DFT results

| Crystal | Symmetry | Theory | Remark | Result |
|---|---|---|---|---|
| Cl7Cs2InMg2 | I4/mmm, No. 139 | r2SCAN+rVV10 | - | electric field gradient Vzz at Cs 0.133 ×10²¹ V/m²; η of the EFG at Cs 0.00; magnitude of e²qQ/h at the Cs site 0.011 MHz; highest NQR transition frequency for Cs 0.002 MHz; electric field gradient Vzz at Mg -0.46 ×10²¹ V/m²; η of the EFG at Mg 0.00 |
| Al6LaY2 | P6/mmm, No. 191 | DFT-r2SCAN | metallic, and in good metals electrons carry most of the heat | Pugh's ductility index (B/G) 1.25; longitudinal elastic wave velocity (vl) 6.07 km s⁻¹; vt 3.77 km s⁻¹; average elastic wave velocity vm 4.16 km s⁻¹; T_Debye 441 K; lower limit of lattice thermal conductivity 0.96 W/(m K) |
| Ac2BrNSe | C2/m, No. 12 | r2SCAN+rVV10 | - | E_hull 48 meV atom⁻¹; cohesive energy of the solid 5.42 eV atom⁻¹; theoretical density 7.04 g/cm3; energy of formation including the spin-orbit interaction -2.081 eV atom⁻¹ |
| HoLiSn | P63mc, No. 186 | DFT-r2SCAN | - | average imaginary part of the interband relative permittivity (800–2500 nm) 14 |